Simulation summary

Calculations on W_Hf in HfZrO4 (HZO) (space group P2_1, No. 4) (ordered alloy, chemical potentials referenced to the elemental phases) with HSE06 (remark: a hybrid suits this metal reservoir poorly; not checked against measurements) yield a defect formation energy E^f for a mid-gap Fermi level of 5.45 eV, a stable charge state q at midgap EF of 2 e, a charge-state +2 formation energy (EF at the VB maximum) of -0.29 eV, a charge-state +1 formation energy (EF at the VB maximum) of 2.78 eV, a charge-state 0 formation energy (EF at the VB maximum) of 6.22 eV and a charge-state -1 formation energy (EF at the VB maximum) of 10.96 eV.
Calculations on Mo_Ga in zinc-blende gallium(III) arsenide (using elemental reference phases for the atomic chemical potentials) with r²SCAN with HSE06 band edges (remark: not checked against measurements) yield a defect formation energy E^f for a mid-gap Fermi level of 2.59 eV and a stable charge state q at midgap EF of 1 e.
With HSE06, we obtain for Pd_i in wurtzite zinc(II) oxide (space group P6_3mc, No. 186) (using elemental reference phases for the atomic chemical potentials) (remark: a lower state may be missing; a hybrid suits this metal reservoir poorly; not checked against measurements) a defect formation energy E^f for a mid-gap Fermi level of 3.60 eV, a stable charge state q at midgap EF of 1 e, a charge-state +2 formation energy (EF at the VB maximum) of 1.45 eV, a charge-state +1 formation energy (EF at the VB maximum) of 2.33 eV and a charge-state 0 formation energy (EF at the VB maximum) of 4.07 eV.
With HSE06, we obtain for C_Mg in rock-salt magnesia (using elemental reference phases for the atomic chemical potentials) (remark: not checked against measurements) a defect formation energy E^f for a mid-gap Fermi level of 8.84 eV, a stable charge state q at midgap EF of 1 e, a charge-state +2 formation energy (EF at the VB maximum) of 2.42 eV, a charge-state +1 formation energy (EF at the VB maximum) of 5.57 eV, a charge-state 0 formation energy (EF at the VB maximum) of 9.69 eV and a charge-state -2 formation energy (EF at the VB maximum) of 19.23 eV.
Calculations on Be_Ga in GaAl7N8 (space group Cm, No. 8) (ordered alloy, chemical potentials referenced to the elemental phases) with rev-vdW-DF2 with HSE06 band edges (remark: not checked against measurements) yield a defect formation energy E^f for a mid-gap Fermi level of -0.43 eV and a stable charge state q at midgap EF of -1 e.
With r²SCAN with HSE06 band edges, we obtain for W_i in ferroelectric orthorhombic hafnia (using elemental reference phases for the atomic chemical potentials) (remark: a lower state may be missing; not checked against measurements) a defect formation energy E^f for a mid-gap Fermi level of 6.49 eV and a stable charge state q at midgap EF of 2 e.
Calculations on interstitial F in α-SnO (space group P4/nmm) (with the pure elements as reservoirs) with HSE06 (remark: an unsure finite-size correction; a lower state may be missing; not checked against measurements) yield a defect formation energy E^f for a mid-gap Fermi level of -2.21 eV, a stable charge state q at midgap EF of 1 e, a charge-state +1 formation energy (EF at the VB maximum) of -2.38 eV and a charge-state -1 formation energy (EF at the VB maximum) of -1.84 eV.
With r²SCAN with HSE06 band edges, we obtain for N_As in CuAu-ordered GaAlAs2 (space group P-4m2, No. 115) (ordered alloy, chemical potentials referenced to the elemental phases) (remark: not checked against measurements) a defect formation energy E^f for a mid-gap Fermi level of 0.70 eV and a stable charge state q at midgap EF of 0.00 e.
With rev-vdW-DF2 with HSE06 band edges, we obtain for B_N in Si2CN4 (silicon carbodiimide nitride) (space group Aea2, No. 41) (substitution at the 8b Wyckoff site, 1-fold coordinated by carbon, mean distance 1.21 Å, chemical potentials set to those of the pure elements) (remark: not converged with the cell's size; not checked against measurements) a defect formation energy E^f for a mid-gap Fermi level of 3.77 eV and a stable charge state q at midgap EF of 1 e.
With rev-vdW-DF2 with HSE06 band edges, we obtain for Li_Si in 3C-silicon carbide (space group F-43m, No. 216) (using elemental reference phases for the atomic chemical potentials) (remark: not checked against measurements) a defect formation energy E^f for a mid-gap Fermi level of 5.55 eV and a stable charge state q at midgap EF of 0.00 e.
With HSE06, we obtain for Mg_i in wurtzite aluminum nitride (space group P6_3mc, No. 186) (using elemental reference phases for the atomic chemical potentials) (remark: a lower state may be missing; not checked against measurements) a defect formation energy E^f for a mid-gap Fermi level of 4.63 eV, a stable charge state q at midgap EF of 2 e and a charge-state +2 formation energy (EF at the VB maximum) of -0.96 eV.
With r²SCAN with HSE06 band edges, we obtain for Zr_Al in InAl7N8 (space group Cm, No. 8) (ordered alloy, Wyckoff position 4b coordinated by 4 N atoms at 1.90 Å on average, using elemental reservoirs) (remark: not checked against measurements) a defect formation energy E^f for a mid-gap Fermi level of 0.18 eV and a stable charge state q at midgap EF of 1 e.
With HSE06, we obtain for Ru on Be's site in wurtzite BeO (space group P63mc) (with the pure elements as reservoirs) (remark: a hybrid suits this metal reservoir poorly; not checked against measurements) a defect formation energy E^f for a mid-gap Fermi level of 8.85 eV, a stable charge state q at midgap EF of 0.00 e, a charge-state +3 formation energy (EF at the VB maximum) of 2.48 eV, a charge-state +2 formation energy (EF at the VB maximum) of 2.69 eV, a charge-state +1 formation energy (EF at the VB maximum) of 5.08 eV and a charge-state 0 formation energy (EF at the VB maximum) of 8.85 eV.
Calculations on a B atom occupying a Cu lattice site in cuprite copper(I) oxide (with the pure elements as reservoirs) with HSE06 (remark: not checked against measurements) yield a defect formation energy E^f for a mid-gap Fermi level of 0.35 eV, a stable charge state q at midgap EF of 0.00 e, a charge-state +2 formation energy (EF at the VB maximum) of -0.24 eV, a charge-state +1 formation energy (EF at the VB maximum) of -0.15 eV and a charge-state 0 formation energy (EF at the VB maximum) of 0.35 eV.
Calculations on F_O in rutile titania (space group P4_2/mnm, No. 136) (using elemental reference phases for the atomic chemical potentials) with r²SCAN with HSE06 band edges (remark: not checked against measurements) yield a defect formation energy E^f for a mid-gap Fermi level of -1.85 eV and a stable charge state q at midgap EF of 1 e.
With r²SCAN with HSE06 band edges, we obtain for Si_i in cubic perovskite STO (using elemental reference phases for the atomic chemical potentials) (remark: a lower state may be missing; not checked against measurements) a defect formation energy E^f for a mid-gap Fermi level of -1.79 eV and a stable charge state q at midgap EF of 4 e.
With r²SCAN with HSE06 band edges, we obtain for As_O in tetragonal perovskite PTO (substitution at the 1b Wyckoff site, 1-fold coordinated by titanium, mean distance 1.76 Å, chemical potentials set to those of the pure elements) (remark: not checked against measurements) a defect formation energy E^f for a mid-gap Fermi level of 6.41 eV and a stable charge state q at midgap EF of -1 e.
With r²SCAN with HSE06 band edges, we obtain for Ba_Zr in ZrO2 (zirconium dioxide) (space group Pca2_1, No. 29) (using elemental reference phases for the atomic chemical potentials) (remark: not converged with the cell's size; not checked against measurements) a defect formation energy E^f for a mid-gap Fermi level of 5.83 eV and a stable charge state q at midgap EF of -2 e.
Calculations on Si_i in hexagonal cadmium selenide (using elemental reference phases for the atomic chemical potentials) with rev-vdW-DF2 with HSE06 band edges (remark: a lower state may be missing; not checked against measurements) yield a defect formation energy E^f for a mid-gap Fermi level of 1.74 eV and a stable charge state q at midgap EF of 2 e.
With r²SCAN with HSE06 band edges, we obtain for Zr_Y in cubic yttria (Wyckoff 8a site with 6 O neighbours, mean distance 2.28 Å, chemical potentials set to the elemental phases) (remark: not checked against measurements) a defect formation energy E^f for a mid-gap Fermi level of -0.35 eV and a stable charge state q at midgap EF of 1 e.
Calculations on Cl_i in Al7BN8 (space group Cm, No. 8) (ordered alloy, chemical potentials referenced to the elemental phases) with r²SCAN with HSE06 band edges (remark: a lower state may be missing; the guest may have taken a host atom's site; not checked against measurements) yield a defect formation energy E^f for a mid-gap Fermi level of 3.07 eV and a stable charge state q at midgap EF of 1 e.
With r²SCAN with HSE06 band edges, we obtain for W on Y's site in YAl3N4 (space group Cm) (an ordered alloy, with the pure elements as reservoirs) (remark: not checked against measurements) a defect formation energy E^f for a mid-gap Fermi level of 2.06 eV and a stable charge state q at midgap EF of 2 e.
With HSE06, we obtain for F_i in GeAsSe (space group Pnna, No. 52) (using elemental reference phases for the atomic chemical potentials) (remark: a lower state may be missing; not checked against measurements) a defect formation energy E^f for a mid-gap Fermi level of -1.57 eV, a stable charge state q at midgap EF of 1 e, a charge-state +1 formation energy (EF at the VB maximum) of -2.73 eV and a charge-state -1 formation energy (EF at the VB maximum) of -0.36 eV.
With rev-vdW-DF2 with HSE06 band edges, we obtain for Zn_Si in hafnon (hafnium orthosilicate) (using elemental reference phases for the atomic chemical potentials) (remark: not checked against measurements) a defect formation energy E^f for a mid-gap Fermi level of 5.84 eV and a stable charge state q at midgap EF of -2 e.
Calculations on Si_i in As2Se3 (arsenic selenide) (space group C2/m, No. 12) (using elemental reference phases for the atomic chemical potentials) with rev-vdW-DF2 with HSE06 band edges (remark: a lower state may be missing; not checked against measurements) yield a defect formation energy E^f for a mid-gap Fermi level of 0.41 eV and a stable charge state q at midgap EF of 2 e.
Calculations on Ar_i in zinc-blende indium(III) phosphide (space group F-43m, No. 216) (using elemental reference phases for the atomic chemical potentials) with rev-vdW-DF2 with HSE06 band edges (remark: a lower state may be missing; not checked against measurements) yield a defect formation energy E^f for a mid-gap Fermi level of 3.65 eV and a stable charge state q at midgap EF of 0.00 e.
With HSE06, we obtain for interstitial N in α-AlF3 (space group R-3c) (with the pure elements as reservoirs) (remark: a lower state may be missing; not checked against measurements) a defect formation energy E^f for a mid-gap Fermi level of 5.74 eV, a stable charge state q at midgap EF of 0.00 e, a charge-state +1 formation energy (EF at the VB maximum) of 2.91 eV, a charge-state 0 formation energy (EF at the VB maximum) of 5.74 eV and a charge-state -1 formation energy (EF at the VB maximum) of 12.75 eV.
With r²SCAN with HSE06 band edges, we obtain for La on Ge's site in GeSi3 (space group P-4m2) (an ordered alloy, with the pure elements as reservoirs) (remark: not converged with the cell's size; not checked against measurements) a defect formation energy E^f for a mid-gap Fermi level of 2.43 eV and a stable charge state q at midgap EF of 1 e.
Calculations on Mg_B in cubic boron arsenide (using elemental reference phases for the atomic chemical potentials) with rev-vdW-DF2 with HSE06 band edges (remark: not checked against measurements) yield a defect formation energy E^f for a mid-gap Fermi level of 2.49 eV and a stable charge state q at midgap EF of -1 e.
Calculations on Gd on W's site in WO3 (space group P21/c) (with the pure elements as reservoirs) with r²SCAN with HSE06 band edges (remark: the guest's 4f shell is frozen; not checked against measurements) yield a defect formation energy E^f for a mid-gap Fermi level of 2.66 eV and a stable charge state q at midgap EF of -3 e.
With rev-vdW-DF2 with HSE06 band edges, we obtain for Fe_i in bixbyite indium(III) oxide (space group Ia-3, No. 206) (using elemental reference phases for the atomic chemical potentials) (remark: a lower state may be missing; an unsure finite-size correction; not checked against measurements) a defect formation energy E^f for a mid-gap Fermi level of -0.05 eV and a stable charge state q at midgap EF of 3 e.
With r²SCAN+rVV10 with HSE06 band edges, we obtain for Se_S in rhombohedral molybdenum disulphide (Wyckoff 3a site with 3 Mo neighbours, mean distance 2.40 Å, chemical potentials set to the elemental phases) (remark: not checked against measurements) a defect formation energy E^f for a mid-gap Fermi level of 0.37 eV and a stable charge state q at midgap EF of 0.00 e.